{"formula": "unsupported 6-cation-layer Hf0.5Zr0.5O2 (101) slab cleaved from the tetragonal P42/nmc phase", "case": "indexed on a 3.6 × 3.6 × 5.2 Å cell, Hf and Zr in alternate planes, bare, doped with 1 Ta for Hf and 1 N for O per 45 Å² cell, dopants in the second cation layer", "xc": "r2SCAN+rVV10", "remark": "not checked against measurements; the doped film is only metastable", "minimum Ta–N distance [angstrom]": 2.02, "mean bond-vector change far from the dopant atoms [angstrom]": 0.10}